{"compound": "Na2CuSnCl6", "space_group": "R3", "method": "PET-OMat-S (machine-learned potential)", "K_0 [GPa]": 30}
{"compound": "CdZrSi2O7", "space_group": "C2", "system": "-1.5% uniaxial strain parallel to [100]", "method": "HSE06", "calculated direct gap E_g,dir [eV]": 5.671, "harmonic average of the effective mass of holes over crystal directions [m0]": 2.157, "energy difference ΔE with respect to the unstrained lattice [meV/atom]": 1.753, "axial stress under uniaxial loading (tensile positive) [GPa]": -2.872}
{"compound": "C8H18N2O4", "space_group": "C2/m", "system": "under 4.5 GPa", "method": "r²SCAN+D3(BJ)", "minimum optical phonon frequency ω_min at the Γ point (imaginary modes negative) [cm-1]": -91.94}
{"compound": "Co5Ni3", "space_group": "Cmmm", "method": "MEAM (force field)", "K_0 [GPa]": 209}